Calculated properties

In3GaSe3S [No. 6], nanosheet, 3L by PBE+D3(BJ) => cleaving energy 0.32 J/m2
aluminum chloride [No. 12], nanosheet, 2L by rSCAN => computed direct band gap 6.072 eV
(11-20) RuCoAl4 surface [No. 166], t_film = 4.0 Å by DFT (PBE) => surface energy γ 1.48 J/m2
(11-20) CuPt-ordered InAs0.5Sb0.5 surface, t_film = 8.9 Å by DFT (PBEsol) => E_vac − E_CBM 4.01 eV
(010) AuCuSn8 surface [No. 21], t_film = 11.8 Å by PBE+rVV10L (remark: doubtful: it includes the strain energy of another functional's geometry) => surface energy γ 0.50 J/m2
ordered WTe0.5Se1.5 [No. 156] by optB86b-vdW => volume per atom 21.7 A^3/atom
Rb2PtCl4 [P4/mmm], Pd substituting for Pt, 1 in 4 by HSEsol => computed largest gap near EF 3.025 eV, computed energy separation between the highest filled and lowest empty states 3.025 eV
VSi2, (001) film, about 10 Å thick, with Hf for the outermost V by rVV10 => work function φ 3.53 eV
ferroelectric SnPS3, neutral S-site vacancy (V(S)) (site 3 of 6), 40 atoms per supercell by HSE06 hybrid DFT => computed largest gap near EF 2.485 eV, computed energy separation between the highest filled and lowest empty states 2.485 eV
HfTi2N3 [No. 139] by MACE-MPA-0 (machine-learned potential) => isotropic shear modulus μ (Hill approximation) 142.6 GPa, Hill-averaged Young's modulus 361.2 GPa, single-crystal elastic constant C11 471.7 GPa, single-crystal elastic constant C12 193.6 GPa, single-crystal elastic constant C13 144.3 GPa, single-crystal elastic constant C33 419.2 GPa
ScPb2BiO6 [No. 38] by DFT (PBEsol) => volume per atom 14.6 A^3/atom
indium monotelluride [No. 194], nanosheet, thickness 1 layer by HSE06@PBE => E_vac − E_CBM 3.58 eV
TiVP2S6 [C2], sheet, 1 layer by PBE+D3(BJ) (remark: doubtful) => work function φ 4.24 eV
tolbachite (CuCl2) [C2/m], sheet, 1 layer by DFT (PBE) => total magnetic moment per atom 0.33 μ_B/atom
(11-20) ordered InP0.5As0.5 surface [No. 166], t_film = 9.8 Å by MS2 => average DOS within approximately ±0.2 eV of the Fermi level 0.512 states/eV per atom
Ga5NP3As [No. 44] by r2SCAN+D4 => volume per atom 18.4 A^3/atom